rev-vdW-DF2 predicts that a neutral Ir vacancy (next to 10 Ir and 2 V) in VIr8 (I4/mmm) (27-atom cell) has a density of states within about 0.4 eV of the Fermi level of 0.958 states/eV per atom. HSE12s predicts that the Pt3LaSb(100) surface (I4mm) (film thickness 12.5 Å) has a work function of 3.87 eV. r2SCAN+SOC gives orthorhombic platinum monogermanide a calculated band gap of 0.00 eV. Experimentally, PtGe (Pnma) has a band gap of 0 eV (B31, a metal, no gap). DFT (LDA) predicts that the ZrMgN2(110) surface (I41/amd) (film thickness 7.9 Å) has an ionization energy of 4.06 eV. DD-RSH-CAM predicts that N substituting for C in LiCO2 (P21/c) (1 in 8) has a calculated gap between filled and empty levels of 6.087 eV, a net spin moment of the cell of 1 μB and a largest spin moment on one atom of 0.385 μB. vdW-DF3-opt1 predicts that a (001) film of Mo2Pd3 (about 10 Å thick ({100} on the underlying cubic axes), with Pt for the outermost Pd) has a density of states within about 0.2 eV of the Fermi level of 1.026 states/eV per atom. HISS gives the trigonal bismuth(III) fluoride(0001) surface (film thickness 10.7 Å) an ionization energy of 9.78 eV. DFT-r2SCAN gives tungsten-site cadmium (CdW) in barium tungsten oxide (C2/c) (1 in every 4 substituted) a substitution energy of 12.60 eV. DFT-r2SCAN predicts that indium-site mercury (HgIn) in InZn3Ca2 (Cm) (1 in every 4 substituted) has a density of states within about 0.4 eV of the Fermi level of 0.460 states/eV per atom. HSE12 gives Bi substituting for Ti in Zr3TiO8 (P-43m) (1 in 4) a calculated widest gap near the Fermi level of 2.194 eV, a calculated gap between filled and empty levels of 1.705 eV, a net spin moment of the cell of 1 μB and a largest spin moment on one atom of 0.174 μB. DFT-HSE06 gives Zn3Cd4MgS8 (P3m1) a calculated widest gap near the Fermi level of 2.403 eV and a calculated gap between filled and empty levels of 2.403 eV. DFT-r2SCAN predicts that the (100) surface of Au3Ag7 (C2/m) (14.4 Å film) has a surface energy of 1.11 J/m².